Calculated properties

GGA-PBEsol predicts that AlIn3O4 in Amm2 (remark: doubtful) has a low-frequency dielectric constant of 10.5. GGA-PBEsol predicts that monoclinic LaGa3Al4O12 in Cm has a low-frequency dielectric constant of 14.0. GGA-PBEsol gives hexagonal Cs3AgO in P63/mmc a low-frequency dielectric constant of 11.5. GGA-PBEsol predicts that cubic Zr3GeO8 in P-43m has a low-frequency dielectric constant of 21.1. GGA-PBEsol predicts that monoclinic KRb5Au2Br4 in C2/m has a low-frequency dielectric constant of 5.7. GGA-PBEsol gives orthorhombic ZnIn2Se2S2 in Cmm2 (remark: doubtful) a low-frequency dielectric constant of 11.0. GGA-PBEsol predicts that triclinic Na3LiH12Si8O24 in P1 (remark: doubtful: the cell isn't fully relaxed) has a low-frequency dielectric constant of 5.6. GGA-PBEsol predicts that HfNiSi in F-43m (remark: doubtful) has a low-frequency dielectric constant of 24.2.